First-principles data

Y5TaN6 in C2/m was studied in DFT (PBEsol), where its incompressibility equals 197 GPa. anti-Ruddlesden-Popper Ca4P2O was studied in HSE06 hybrid DFT, where its computed minimum direct band gap equals 2.30 eV. BaNdON in P4/nmm was studied in r2SCAN meta-GGA, where its volume per atom equals 20.3 Å³ per atom. Within r²SCAN+rVV10, AgW13Te4Se22 in R3 is found to have an elastic shear modulus of 25 GPa and an elastic modulus (E) of 60 GPa. Within r²SCAN+rVV10, SrCaNi3 in P-3m1 is found to have a formation energy of -0.04 eV atom⁻¹. Ba2Ta15O32 in R-3 was studied in r²SCANh, where its largest site-resolved magnetic moment equals 0.04 μ_B and its magnetisation μ0M equals 0.02 T. Pt3Si in C2/m was studied in r2SCAN meta-GGA, where its ρ equals 17.10 g/cm³, its formation energy with respect to competing phases equals 72 meV atom⁻¹, its E_coh equals 5.94 eV atom⁻¹ and its N(EF) equals 0.16 per eV per atom. When Pt3Si (C2/m) is measured, the density is 17.56 g/cm³ (α, low-temperature, GePt3 type). cesium graphite (CsC8) in P6/mmm was studied in r²SCAN+rVV10, where its volume per atom equals 14.1 Å³ per atom. The (010) surface of indium(III) nitride (InN) in Pnnm was studied in r2SCAN meta-GGA, where its surface energy per unit area equals 1.16 J/m^2. Within r2SCAN meta-GGA, Sc2ZrInP2S2 in R-3m is found to have a magnetic moment per atom of 0.00 μB/atom. The (100) surface of thallium metavanadate (TlVO3) in Pbcm was studied in r²SCAN+rVV10 (remark: perhaps lowered by a distortion), where its surface energy per unit area equals 0.35 J/m^2. Within r2SCAN meta-GGA, WIr2 in Pbcm is found to have an incompressibility of 363 GPa. Ca3ZrTi2N6 in Pmmn was studied in r2SCAN meta-GGA, where its volume per atom equals 14.2 Å³ per atom. A neutral Se vacancy in NaSr5GeSe5 in Cm was studied in r2SCAN meta-GGA, where its net moment change per monovacancy (ΔM_vac) equals 0.00 μ_B. Ba4TiTe2O12 in R-3m was studied in r2SCAN meta-GGA, where its formation energy with respect to competing phases equals 80 meV atom⁻¹. Within DFT (PBEsol), Ti2RuAl in Pmma is found to have a ρ of 6.27 g/cm³, a formation energy with respect to competing phases of 75 meV atom⁻¹ and a N(EF) of 0.79 per eV per atom.